Simulation summary

Compound & Symmetry & Case & experiment & Method & Remark & Calculated E_g [eV] \\
\hline
monoclinic Ag3 Cu1 Sr4 Zn2 & Cm & +1% equibiaxial strain in (001) & - & r2SCAN & - & 0.00 \\
orthorhombic Cu5 Ni1 Rh2 & Pmmm & - & - & PBEsol & - & 0.00 \\
tetragonal Ba1 Mg2 Ni3 & P4/mmm & - & - & HSE06 & - & 0.00 \\
Ta4Ga3Al & Pmm2 & +1.5% uniaxial strain along [001] & - & LDA & - & 0.00 \\
monoclinic C13H10N4S5 & C2 & at 1 GPa & - & HSE06+D3(BJ) & - & 1.05 \\
tetragonal Au1 Ni4 Pt5 & P4/mmm & - & - & PBEsol+DMFT & - & 0.00 \\
rhombohedral Ag1 Au3 Pb4 & R3 & lattice fixed to that of Au3AgSn4 & - & LDA & - & 0.00 \\
rhombohedral Ag8 F6 S1 & R-3 & - & - & SCAN & - & 0.27 \\
orthorhombic As3 Ga4 In1 P2 & Imm2 & - & - & OFR2 & - & 0.71 \\
monoclinic C3H9ClSi & P2_1/m & - & - & HSE06+D3 & - & 7.24 \\
monoclinic Ba1 Hg1 I2 O2 Pb1 & Cm & - & - & r2SCAN & - & 2.80 \\
tetragonal Ag2 Li1 Se4 Ta1 & I-4 & - & - & HSE06 & - & 1.96 \\
orthorhombic F1 Mn1 N1 & Pmn2_1 & at 4 GPa & - & LDA & - & 0.00 \\
tetragonal Cu5 Ni2 Pt1 & I4/mmm & - & - & vdW-DF3-opt1 & - & 0.00 \\
MgCd2SSe2 & P3m1 & - & - & LDA & doubtful: the gap is so narrow that the bands may be crossed or inverted & 0.03 \\
ScMoN2 & R-3m & - & - & PBEsol & - & 0.00 \\
Cr8N & P42/mnm & on the lattice of V8N & - & HISS & - & 0.00 \\
orthorhombic As1 B4 P3 & Amm2 & lattice fixed to that of B4P3Sb & - & HSE06 & - & 1.91 \\
GeHf2C2Sn & I-4m2 & - & - & PBEsol & - & 0.00 \\
titanite-type CaGe2O5 & C2/c & at 16 GPa & - & r2SCAN & - & 4.26 \\
orthorhombic Co5 Mn1 Tl6 & Cmmm & -1% equibiaxial strain in (001) & - & HSE06 & - & 0.00 \\
chalcopyrite silver gallium disulfide & I-42d & +2.4% equibiaxial strain in (100) & unstrained AgGaS2 (I-42d): band gap 2.7 eV (300 K, thermal gap) & HSE06 & - & 2.21 \\
tetragonal Ba2 Bi5 In1 & I4mm & - & - & optPBE-vdW & - & 0.00 \\
hexagonal As2 Ba1 Ti1 & P6_3/mmc & - & - & HSE06 & - & 0.00 \\